DFT results

## InAlPAs (space group P3m1), at 1 GPa
r2SCAN results
calculated bandgap: 1.78 eV